Crystal & Case & Method & Bond length from Hf to F [Å] & Shortest bond length from Hf to hydroxide [Å] & Longest bond length from Hf to hydroxide [Å] & Shortest bond length from Hf to water [Å] & Longest bond length from Hf to water [Å] \\
\hline
water-solvated [HfF(OH)₃(H₂O)₂] complex & S = 0 state in a distorted octahedral environment & B3LYP-D4/C-PCM with no outer waters & 2.019 & 2.008 & 2.021 & 2.348 & 2.366 \\